r2SCAN + spin-orbit coupling gives ZnAs₂ (zinc diarsenide) (space group No. 14) (remark: The undoped crystal's own electrons and holes change the coefficient by 10 μV/K or more up to 10¹⁸ per cm³ at 600 K and up to 10¹⁹ at 900 K, and the second set's often at heavier doping and lower temperature too. Those values hang on the gap, and on giving electrons and holes the same relaxation time. r2SCAN usually makes a gap too narrow. HSE06 gives these bands a gap of 0.91 eV) an intrinsic conductivity normalised by the relaxation time τ at room temperature of 8.4e-05 ×10¹⁸ per Ω m s, an intrinsic conductivity normalised by the relaxation time τ at 600 K of 0.031 ×10¹⁸ per Ω m s and an intrinsic conductivity normalised by the relaxation time τ at 900 K of 0.29 ×10¹⁸ per Ω m s.